Calculated properties

Task: estimate the DFT (r2SCAN) result for a Zr–O defect pair (Zr_Y–Oᵢ) in bixbyite Y₂O₃ (charge +1, on the Y site with 6 O at 2.25 to 2.33 Å, atom: Y with 7 O at 2.24 to 2.50 Å, 2.4 Å from the defect).
Answer: Bader charge of Y (ground state) 2.22 e and change in the Bader charge of Y (from the perfect crystal) 0.02 e